First-principles data

ωB97M-V//r2SCAN+rVV10 run on amorphous Al2O3 with 7.2 OH/nm², full inhibitor layer of 1-hexyne (bound by BuCCH + H* → C6H11*), surface cell area 1.11 nm², 3.6 molecules nm⁻² (remark: r2SCAN+rVV10 missed its lab check on layers' densities and losses; one patch of a glass that a learned potential made; sensitive to the site; the slab has a lower form; this layer may not form) finished: reaction energy per molecule, averaged over the layer = -1.86 eV, reaction energy of re-inserting the least stable molecule into the layer = -1.75 eV
rev-vdW-DF2//r2SCAN+rVV10 run on amorphous InGaZnO4 with an OH coverage of 6.9 nm⁻², etch step *Zn + *OH + HBr(g) → *Zn-Br + H2O(g) (HBr turning OH into H2O, with its Br going to Zn), periodic surface cell, 1.16 nm² in area (remark: not checked against measurements; no saddle was found; one patch of a glass that a learned potential made; the surface is metastable, as it has a lower form) finished: effective activation energy Ea,eff (largest uphill climb from any state to a later one, desorption included) = 0.07 eV
HSE06 run on substitutional F on the O site in amorphous In-Ga-O (In:Ga = 1:1), at an O site with original In–O bond lengths of 2.05, 2.06 and 2.09 Å, EF at the CBM, referenced to ½F2 and ½O2 (remark: a learned potential made the glass; not checked against measurements; one site in one model; the ion has left its site, so it's more like an interstitial near a neutral vacancy) finished: charged-state formation energy (q = -1) = 0.36 eV
r2SCAN-D4//rev-vdW-DF2 run on solid W(C9H14Si)(CO)3 (C9H14Si has SMILES C[Si](C)(C)c1ccccc1), hypothetical P-1 molecular crystal with 2 formula units in the primitive cell, packing taken from the Mo analog (remark: the same calculation in rev-vdW-DF2 missed its lab check on differences between like compounds) finished: ΔE_sub (static, no vibrations) = 113.9 kJ/mol, ΔH_sub(298 K) estimated as ΔE_static − 2RT = 108.9 kJ/mol, D4 vdW part of the vibrationless sublimation energy = 62.0 kJ/mol
rev-vdW-DF2 run on Mo(CO)5* fragmentation step giving Mo(CO)4* + CO* on an Mo(111) slab (remark: this method puts whole depositions too far uphill) finished: reaction energy with each species adsorbed separately = -0.93 eV
r2SCAN+rVV10 run on AlF3 in the amorphous phase, reaction AlBr2* + F* + SiBr4(g) → AlBr3* + SiFBr3(g) at a top Al atom (originally bonded to 5 F), periodic surface cell, 1.39 nm² in area (remark: not checked against measurements; a state may be metastable; one site of one small amorphous model) finished: ΔE_uptake of the ligand = 0.63 eV
optB88-vdW//rev-vdW-DF2 run on reaction Ta(N(CH3)2)5* → Ta(CH3NCH2)(N(CH3)2)4* + H* on N-terminated ε-TaN(10-11) (remark: this method puts whole depositions too far uphill) finished: reaction energy with each species adsorbed separately = -1.29 eV
TASK run on interstitial H near the interface of nitrided SiO2 on the polar faces of 4H-SiC, 3.5 Å into the amorphous SiO2 from interface 1, the Si face, (0001), of 4H-SiC against nitrided SiO2, bonded to 1 C at charge +1, bonded to 1 Si at charge -1 (remark: one site in one model; its depth differs with its charge; the same calculation in HSE06 missed its lab check) finished: Et − Ev (+1/-1), 4H-SiC = 2.32 eV
DD-RSH-CAM run on α-Si3N4, point defect Y_Si, Wyckoff 6c, CN = 4 (N), d_avg = 1.74 Å (remark: this method missed its lab check on levels) finished: zero-phonon transition energy for electron capture by the q = 0 defect = 5.17 eV, Franck–Condon relaxation energy on electron trapping by the 0 charge state = 1.98 eV, luminescence band maximum for radiative capture of an electron by the defect with charge 0 = 3.18 eV, PL FWHM (300 K, electron capture, initial charge 0) = 0.92 eV
r2SCAN (VASP) run on Ge (Fd-3m), interstitial hydrogen at a coherent (111) twin boundary, charge state +1, relative to its most stable bulk site (remark: not checked against measurements) finished: E_seg (7.8 Å from the fault midplane, coordinated by 1 Ge) = 0.597 eV, E_seg (8.2 Å from the fault midplane, coordinated by 2 Ge) = 0.006 eV
HSE06 + Boltzmann transport with a constant mean free path run on Pt3Ga (P4/mbm), geometry optimized at the r²SCAN level (remark: not checked against measurements) finished: orbital contribution to the transverse MR ratio (3-axis avg., B·λ = 100 T·nm) = 2.2 %, orbital contribution to the transverse MR ratio (3-axis avg., B·λ = 1000 T·nm) = 52 %, orbital magnetoresistance with field parallel to current (average of three axes, B times mean free path = 100 T nm) = 1.2 %, orbital magnetoresistance with field parallel to current (average of three axes, B times mean free path = 1000 T nm) = 23 %
B3LYP-D4/C-PCM with no outer waters run on [Fe(C2H7NO)(H2O)4]²⁺ in aqueous solution, octahedral, quintet, ligand bound by 1 alcohol OH and 1 amine N, protonated at coordinated alcohol O; ligand, in any protonation state: ethanolamine finished: r(Fe–N_amine) = 2.161 angstrom, bond length from Fe to the ligand's alcohol OH = 2.237 Å, d_min(Fe–OH2) = 2.141 angstrom, maximum Fe–O distance to coordinated water = 2.170 angstrom